First-principles data

At the r2SCAN level, a (100)-oriented sodium tellurite surface (Pma2) (5.3 Å film) (remark: doubtful) shows a shortest interatomic distance of 1.887 angstrom.
At the PBE level, a (112̄0)-oriented YInP₂ surface (R3̄m) (6.0 Å film) shows a mean density of states in a window of roughly ±0.2 eV centred on E_F of 0.640 states/eV per atom.